When a two-dimensional structure of AgCl3Co in No. 36 (1L) is calculated with r2SCAN+D3(BJ) (remark: not the ground state), the CBM depth below vacuum is 5.09 eV.
We ran TASK on the (010) beta-HNSr surface (thickness t = 3.9 Å) and found that its ionisation energy is 2.67 eV.
When S-site Se (Se_S) in Ag2Cu2S4Ti in No. 121 (1/16 substitution) is calculated with DFT-r2SCAN, the lattice parameter a is 5.538 Å, the cell parameter along the c axis is 11.74 Å, the mean distance between the dopant and its 5 nearest neighbours is 2.540 Å and the ΔV/V (per-atom volumes) is 0.759 %.
When a two-dimensional structure of ordered MgBr0.5I1.5 in No. 6 (1L) is calculated with r2SCAN+rVV10, the heat of formation is -1.53 eV atom⁻¹.
When Rb-site Ba (Ba_Rb) in Br5CsMgRb2 in No. 71 (1/8 substitution) is calculated with DFT-PBEsol (remark: doubtful), the substitution energy E_sub is 0.45 eV.
When Sb substituting for Sn in Sr4HgSn2 in R-3m (1 in 8) is calculated with DFT-r2SCAN (remark: doubtful), the net magnetic moment of the simulation cell (spin only) is 1 μ_B.
We ran DFT (LDA) on a (001) surface slab of Nb8Pd (~14 Å thick ({110} of the parent cubic lattice)) and found that its work function Φ is 4.78 eV.
In the lab, GaN (F-43m) shows a band gap of 3.27 eV (sphalerite). We ran r2SCAN+D4 on zincblende gallium nitride in No. 216 and found that its calculated maximum bandgap in the neighbourhood of the Fermi energy is 2.236 eV and its calculated electronic gap between occupied and empty levels is 2.236 eV.